Computed values

[DFT (r2SCAN)] monoclinic HfO2, iridium dopant on a hafnium site, ground-state structure at each charge state q (remark: not checked against measurements): transition level above valence band (0/-1) = 2.01 eV, pressure coefficient of the transition level's height above the valence band (0/-1) = 19 meV/GPa, pressure coefficient of the transition level's depth below the conduction band (0/-1) = -14 meV/GPa
[r²SCAN with HSE06 band edges] 3C-SiC (F-43m), Cu on C's site (remark: less sure for a partly filled d or f shell; a lower state may be missing; this method missed its lab check): transition level above valence band (+2/+1) = 1.45 eV, transition level below conduction band (+2/+1) = 0.78 eV, transition level above valence band (+1/0) = 1.82 eV, transition level below conduction band (+1/0) = 0.40 eV
[hybrid DFT (HSE06)] 4% biaxially tensile-strained free-standing ML 2H-WSe2 containing one Se_W defect (remark: such values missed their lab check): transition level above valence band (+1/0) = 0.10 eV, transition level below conduction band (+1/0) = 1.38 eV, transition level relative to the vacuum level (+1/0) = -5.49 eV, transition level above valence band (0/-1) = 1.31 eV, transition level below conduction band (0/-1) = 0.18 eV, transition level relative to the vacuum level (0/-1) = -4.28 eV
[DD-RSH-CAM] macedonite (PbTiO3), niobium dopant on a titanium site (remark: less sure for a partly filled d or f shell; this method missed its lab check): transition level above valence band (+1/0) = 3.08 eV, transition level below conduction band (+1/0) = 0.80 eV
[DD-r²SCAN] α-quartz SiO2 (P3221), vacancy–magnesium complex (V_O–Mg_Si), ground-state structure at each charge state q (remark: its two charges lie on unlike sites or axes; not checked against measurements): transition level above valence band (-1/-2) = 7.22 eV, pressure coefficient of the transition level's height above the valence band (-1/-2) = -34 meV/GPa, pressure coefficient of the transition level's depth below the conduction band (-1/-2) = 163 meV/GPa
[DD-RSH-CAM] 2H-WS2, lead dopant on a tungsten site (remark: spin-orbit coupling matters here, and is left out; a lower state may be missing): transition level above valence band (0/-1) = 0.36 eV, transition level below conduction band (0/-1) = 1.26 eV
[hybrid DFT (HSE06)] bixbyite Dy2O3, tantalum dopant on a dysprosium site, 24d site, 6-fold O coordination, mean distance 2.28 Å (remark: spin-orbit coupling matters here, and is left out; less sure for a partly filled d or f shell; a charge may not be stable; the host's gap may be too narrow): transition level above valence band (+2/+1) = 4.63 eV, transition level below conduction band (+2/+1) = 0.84 eV, transition level above valence band (+1/0) = 4.74 eV, transition level below conduction band (+1/0) = 0.73 eV
[hybrid DFT (HSE06)] Cu substituting for Se in free-standing monolayer 2H-MoSe2 (remark: such values missed their lab check): transition level above valence band (+1/0) = 0.54 eV, transition level below conduction band (+1/0) = 1.43 eV, transition level relative to the vacuum level (+1/0) = -5.18 eV, transition level above valence band (0/-1) = 1.37 eV, transition level below conduction band (0/-1) = 0.60 eV, transition level relative to the vacuum level (0/-1) = -4.35 eV
[hybrid DFT (HSE06)] ScAl7N8 (Cm), molybdenum at an interstitial site, ordered alloy (remark: a lower state may be missing; less sure for a partly filled d or f shell; an unsure finite-size correction; a charge may not be stable; the host's gap may be too narrow; this method missed its lab check): transition level above valence band (+5/+4) = 0.81 eV, transition level below conduction band (+5/+4) = 4.57 eV
[DD-RSH-CAM] Si2ON2 (Cmc21), phosphorus at an interstitial site (remark: a lower state may be missing; the host's gap may be too wide; this method missed its lab check): transition level above valence band (0/-1) = 4.53 eV, transition level below conduction band (0/-1) = 3.57 eV, transition level above valence band (-1/-3) = 6.68 eV, transition level below conduction band (-1/-3) = 1.43 eV
[DFT (r2SCAN)] HfZrO4 (Pc), vacancy–fluorine complex (V_O–F_O), ordered alloy, lowest-energy configuration for each charge state (remark: not checked against measurements): transition level above valence band (+1/0) = 4.08 eV, pressure coefficient of the transition level's height above the valence band (+1/0) = 9 meV/GPa, pressure coefficient of the transition level's depth below the conduction band (+1/0) = 4 meV/GPa
[hybrid DFT (HSE06)] alpha-TeO2 (P41212), magnesium dopant on a tellurium site (remark: the host's gap may be too narrow): transition level above valence band (0/-2) = 1.09 eV, transition level below conduction band (0/-2) = 3.11 eV